Computed values

Within r2SCAN+rVV10, Na2(HPO3F)2·5H2O (C2/c) is found to have a F 2p orbital occupancy per atom of 5.5 and a barycentre of the filled part of the F 2p band referenced to the valence band edge Ev of -4.73 eV.
Within r2SCAN+rVV10, Y8PtP3Te4 (R-3m) is found to have an Y 4d orbital occupancy per atom of 2.1, a Pt 5d orbital occupancy per atom of 9.0, a platinum 5d band centre (filled states only, Fermi level at zero) of -3.70 eV, a P 3p orbital occupancy per atom of 4.0, a phosphorus 3p band centre (filled states only, Fermi level at zero) of -3.18 eV and a Te 5s orbital occupancy per atom of 1.6.
Within DFT-r2SCAN, FeCoZnGe (I-4m2) is found to have a Fe 3d orbital occupancy per atom of 7.0, an iron 3d band centre (filled states only, Fermi level at zero) of -2.68 eV, a Co 3d orbital occupancy per atom of 8.1, a cobalt 3d band centre (filled states only, Fermi level at zero) of -1.90 eV, a Zn 3d orbital occupancy per atom of 9.9 and a zinc 3d band centre (filled states only, Fermi level at zero) of -7.97 eV.
Within DFT-r2SCAN, Y4Pt3Sn (Pmm2) is found to have an Y 4d orbital occupancy per atom of 2.0, an yttrium 4d band centre (filled states only, Fermi level at zero) of -2.48 eV, a Pt 5d orbital occupancy per atom of 9.0, a platinum 5d band centre (filled states only, Fermi level at zero) of -3.39 eV, a Sn 5s orbital occupancy per atom of 1.3 and a tin 5s band centre (filled states only, Fermi level at zero) of -7.76 eV.
BaNi2As4 (Immm) was studied in DFT-r2SCAN, where its Ba 5p orbital occupancy per atom equals 6.0, its barium 5p band centre (filled states only, Fermi level at zero) equals -14.10 eV, its Ni 3d orbital occupancy per atom equals 8.9, its nickel 3d band centre (filled states only, Fermi level at zero) equals -2.27 eV, its As 4s orbital occupancy per atom equals 1.7 and its arsenic 4s band centre (filled states only, Fermi level at zero) equals -11.64 eV.
Within DFT-r2SCAN, magnesium hydrogen sulfate (P21/c) is found to have a H 1s orbital occupancy per atom of 0.4, a barycentre of the filled part of the H 1s band referenced to the valence band edge Ev of -8.17 eV, a S 3p orbital occupancy per atom of 1.3, a barycentre of the filled part of the S 3p band referenced to the valence band edge Ev of -6.32 eV, an O 2p orbital occupancy per atom of 4.9 and a barycentre of the filled part of the O 2p band referenced to the valence band edge Ev of -3.04 eV.
Ta2NiRu (I4/mmm) was studied in DFT-r2SCAN, where its Ta 5d orbital occupancy per atom equals 4.0, its tantalum 5d band centre (filled states only, Fermi level at zero) equals -2.77 eV, its Ni 3d orbital occupancy per atom equals 8.8, its nickel 3d band centre (filled states only, Fermi level at zero) equals -2.20 eV, its Ru 4d orbital occupancy per atom equals 7.3 and its ruthenium 4d band centre (filled states only, Fermi level at zero) equals -3.11 eV.
AuBe5-type UPt5 was studied in DFT-r2SCAN, where its U 6d orbital occupancy per atom equals 2.9, its uranium 6d band centre (filled states only, Fermi level at zero) equals -3.36 eV, its U 5f orbital occupancy per atom equals 2.8, its uranium 5f band centre (filled states only, Fermi level at zero) equals -0.94 eV, its Pt 5d orbital occupancy per atom equals 8.9 and its platinum 5d band centre (filled states only, Fermi level at zero) equals -3.22 eV.